Within PBE0-D3(BJ)/SMD//B3LYP-D4, aqueous Si-Ge scission with OH⁻ as the etching species (SiF$_{3}$-Ge(GeH$_{3}$)$_{3}$ cluster for SiGe) (3 additional explicit H₂O, etchant at 1 mol L⁻¹, associative reaction path) (remark: this method missed its lab check) is found to have a free energy of intermediate INT4 relative to the separated reactants, cleaved bond and new group on the reacting centre, 25 °C of -45.4 kJ/mol and a ΔG(separated reactants → product complex) at 25 °C of -127.8 kJ/mol.